## BaAg2Ta2O7 (space group I4/mmm)
r2SCAN results
distance between the nearest tantalum and oxygen atoms: 1.89 Å
distance between the nearest silver and oxygen atoms: 2.38 Å
distance between the nearest barium and oxygen atoms: 2.81 Å

## orthorhombic Au2 Mn1 Zn3 (space group #65)
r2SCAN results
distance between the nearest gold and zinc atoms: 2.73 Å
distance between the nearest manganese and gold atoms: 2.75 Å

## Y3ScRu4 (space group P4/mmm)
r2SCAN results
distance between the nearest scandium and ruthenium atoms: 2.82 Å
distance between the nearest yttrium and ruthenium atoms: 2.92 Å

## tetragonal C1 Fe1 Ru2 Sc1 (space group #123)
r2SCAN results
distance between the nearest iron and carbon atoms: 1.91 Å
distance between the nearest ruthenium and carbon atoms: 2.06 Å
distance between the nearest scandium and ruthenium atoms: 2.81 Å

## monoclinic Ga5 In2 (space group #12)
r2SCAN results
shortest Ga–Ga distance: 2.57 Å
distance between the nearest indium and gallium atoms: 2.91 Å

## trigonal alumina (space group #163)
r2SCAN results
distance between the nearest aluminum and oxygen atoms: 1.83 Å

## CsCdMnCl5 (space group C2/c)
r²SCAN+U+rVV10 results
distance between the nearest manganese and chlorine atoms: 2.37 Å
distance between the nearest cadmium and chlorine atoms: 2.50 Å
distance between the nearest cesium and chlorine atoms: 3.33 Å

## monoclinic Cl8 Co2 Rb1 Y1 (space group #12)
r²SCAN+U+rVV10 results
distance between the nearest cobalt and chlorine atoms: 2.21 Å
distance between the nearest yttrium and chlorine atoms: 2.62 Å
distance between the nearest rubidium and chlorine atoms: 3.31 Å

## tetragonal Ba1 Mg2 P2 (space group #139)
r2SCAN results
distance between the nearest magnesium and phosphorus atoms: 2.58 Å
distance between the nearest barium and phosphorus atoms: 3.54 Å

## orthorhombic Co1 Ga1 Sc3 (space group #69)
r2SCAN results
shortest Ga–Ga distance: 2.38 Å
distance between the nearest scandium and cobalt atoms: 2.65 Å

## orthorhombic ordered SrSn<sub>0.5</sub>Si<sub>0.5</sub> (space group #38)
r2SCAN results
distance between the nearest tin and silicon atoms: 2.74 Å
distance between the nearest strontium and silicon atoms: 3.34 Å

## triclinic F4 Mg1 Sn1 (space group #2)
r2SCAN results
distance between the nearest magnesium and fluorine atoms: 1.97 Å
distance between the nearest tin and fluorine atoms: 2.09 Å

## SrYAgSe3 (space group P21/m)
r²SCAN+rVV10 results
distance between the nearest silver and selenium atoms: 2.64 Å
distance between the nearest yttrium and selenium atoms: 2.86 Å
distance between the nearest strontium and selenium atoms: 3.12 Å

## K2BiCrSe4 (space group P2/m)
r²SCAN+rVV10 results
distance between the nearest chromium and selenium atoms: 2.62 Å
distance between the nearest bismuth and selenium atoms: 2.90 Å
distance between the nearest potassium and selenium atoms: 3.15 Å

## monoclinic Ba4 Cl2 Pd1 Pt1 (space group #10)
r²SCAN+rVV10 results
distance between the nearest barium and platinum atoms: 3.11 Å
distance between the nearest barium and palladium atoms: 3.14 Å
distance between the nearest barium and chlorine atoms: 3.34 Å

## K2InAlSe4 (space group I-4)
r²SCAN+rVV10 results
distance between the nearest aluminum and selenium atoms: 2.39 Å
distance between the nearest indium and selenium atoms: 2.59 Å
distance between the nearest potassium and selenium atoms: 3.20 Å

## Tl4AgPu3S8 (space group R-3m)
r²SCAN+rVV10 results
distance between the nearest plutonium and sulfur atoms: 2.72 Å
distance between the nearest silver and sulfur atoms: 2.79 Å
distance between the nearest thallium and sulfur atoms: 3.16 Å

## triclinic C<sub>13</sub>H<sub>10</sub>Ag<sub>3</sub>As<sub>2</sub>NO<sub>5</sub> (space group #2)
r²SCAN+rVV10 results
distance between the nearest silver and oxygen atoms: 2.14 Å

## tetragonal Ba1 In2 Mg2 (space group #139)
r2SCAN results
shortest In–In distance: 2.88 Å
distance between the nearest magnesium and indium atoms: 2.96 Å
distance between the nearest barium and indium atoms: 3.76 Å

## monoclinic Ba4 Br1 I2 In1 (space group #10)
r²SCAN+rVV10 results
distance between the nearest barium and indium atoms: 3.36 Å
distance between the nearest barium and bromine atoms: 3.40 Å
distance between the nearest barium and iodine atoms: 3.58 Å

## ScCuGe (space group Pnma)
r2SCAN results
distance between the nearest copper and germanium atoms: 2.45 Å
distance between the nearest scandium and germanium atoms: 2.78 Å

## Cd2GeSe4 (space group I-42m)
r²SCAN+rVV10 results
distance between the nearest germanium and selenium atoms: 2.36 Å
distance between the nearest cadmium and selenium atoms: 2.64 Å

## rhombohedral Mg1 Pd1 Sc4 Zn2 (space group #166)
r2SCAN results
distance between the nearest scandium and palladium atoms: 2.73 Å
distance between the nearest scandium and zinc atoms: 2.82 Å
distance between the nearest scandium and magnesium atoms: 3.00 Å

## cubic Cl6 Cs2 Sr1 Ti1 (space group #225)
r²SCAN+U+rVV10 results
distance between the nearest titanium and chlorine atoms: 2.54 Å
distance between the nearest strontium and chlorine atoms: 2.81 Å
distance between the nearest cesium and chlorine atoms: 3.79 Å